First-principles data

Calculations on a neutral tellurium vacancy (V(Te)) (4-fold site) in Ru3Te8 in R-3 (33-atom simulation cell, Ru-rich chemical potentials) with DFT-PBEsol yield a formation energy of 3.3 eV.
With r2SCAN+D4, we obtain for a neutral S vacancy (next to 2 Bi and 1 La) in Rb2LaBiS4 in P2/m (32-atom cell, from the pure elements) a formation energy of 3.1 eV.